trigonal Mo1 Se8 Ta2 W1 (P3m1), Nb dopant on a Ta site (site 2 of 2), substitution level 1/6; HSE06+D3(BJ); DOS near EF (about ±0.4 eV): 0.309 states/eV per atom
tetragonal Sb1 Sr1 Y1 (I4/mmm), P dopant on a Sb site, 25% P-doped; DFT-HSE06; DOS near EF (about ±0.4 eV): 0.768 states/eV per atom
orthorhombic Al2 Cu1 Ni3 (Cmmm); HISS; DOS near EF (about ±0.4 eV): 0.276 states/eV per atom
trigonal Si2 Ta1 (P3_112), Ga dopant on a Ta site, substitution level 1/9; DFT-HSE06 (remark: doubtful: the average over energy may be far from the value at the Fermi level itself, and can even change the other way); DOS near EF (about ±0.4 eV): 0.236 states/eV per atom
monoclinic C6 Hf2 W3 Zr1 (C2/m), neutral antisite Zr on the Hf sublattice, 24-atom supercell; r2SCAN+SOC; DOS near EF (about ±0.4 eV): 0.272 states/eV per atom
tetragonal P1 Ru1 Sr1 Zn1 (P4/nmm), neutral Ru vacancy defect, 32-atom supercell; vdW-DF3-opt2; DOS near EF (about ±0.4 eV): 0.461 states/eV per atom
SrCaPtLi (Cm); r2SCAN-L; DOS near EF (about ±0.4 eV): 0.567 states/eV per atom
hexagonal Al3 Ni1 Pd1 Pt1 Zr3 (P-6); TPSS; DOS near EF (about ±0.4 eV): 0.512 states/eV per atom